Simulation summary

* SnSi4Ge5 in Cm, +1.5% uniaxial strain along [010]: PBE0@PBE calculated minimum direct band gap 1.763 eV
* tetragonal YGaN2 in P-4m2: PBE0 calculated minimum direct band gap 3.527 eV
* trigonal TiMoN2 in P-3m1, on the lattice of HfMoN2: DFT-PBEsol mean NN distance 2.209 Å, average distance from the Ti site to its 6 nearest neighbors 2.199 Å
* zinc-blende InAs in F-43m: DFT-PBEsol cell parameter a 6.088 Å, mass per unit volume 5.587 g/cm³, mean NN distance 2.636 Å, shortest In–neighbor distance in the first coordination shell 2.636 Å, distance from In to its farthest first-shell neighbor 2.636 Å [experimental value: a = 6.04 Å (cubic), density 5.66 g/cm³ (sphalerite)]